Calculated properties

We ran PBEsol on WMn$_2$Ge (P4/mmm) and found that its N(E) within ~0.2 eV of E$_F$ is 0.445 states/eV per atom, its ⟨v$_F$⟩ is 3.442 10⁵ m/s, its G$_{Hill}$ is 106.5 GPa, its Young's modulus (Voigt–Reuss–Hill average) is 282.2 GPa, its single-crystal elastic constant C11 is 418.5 GPa and its single-crystal elastic constant C12 is 198.3 GPa.

We ran PBEsol on Fe$_3$GeN (Cmcm) and found that its N(E) within ~0.2 eV of E$_F$ is 0.830 states/eV per atom, its DOS spin polarization near E$_F$ is -49.31 % and its highest spin moment of any atom is 1.634 μB.

We ran r²SCAN+rVV10 on NiTi$_2$Te$_4$ (C2/m) and found that its N(E) within ~0.2 eV of E$_F$ is 0.512 states/eV per atom.

We ran rev-vdW-DF2 on TaSe2 (R-3m) (-0.8% biaxial strain in the (0001) plane) and found that its N(E) within ~0.2 eV of E$_F$ is 0.535 states/eV per atom, its ⟨v$_F$⟩ is 5.178 10⁵ m/s, its strain energy per atom is 1.324 meV atom⁻¹ and its average in-plane normal stress (+ tensile, − compressive) is -1.138 GPa.

We ran TPSS on InVF$_6$ (Fm-3m) (remark: doubtful: the average over energy may be far from the value at the Fermi level itself, and can even change the other way) and found that its N(E) within ~0.2 eV of E$_F$ is 1.010 states/eV per atom.

When TaRh (P21/m) is calculated with PBEsol, the N(E) within ~0.2 eV of E$_F$ is 0.665 states/eV per atom, the ⟨v$_F$⟩ is 4.721 10⁵ m/s, the G$_{Hill}$ is 84.96 GPa, the Young's modulus (Voigt–Reuss–Hill average) is 229.0 GPa, the ΔE (vs. Pmma phase) is 8.58 meV atom⁻¹ and the Poisson's ratio (Voigt–Reuss–Hill average) is 0.347.

When δ-titanium hydride (Fm-3m) is calculated with r²SCAN, the N(E) within ~0.2 eV of E$_F$ is 0.556 states/eV per atom and the ⟨v$_F$⟩ is 1.972 10⁵ m/s.

When HfAuB$_4$ (P6/mmm) is calculated with LDA, the N(E) within ~0.2 eV of E$_F$ is 0.320 states/eV per atom.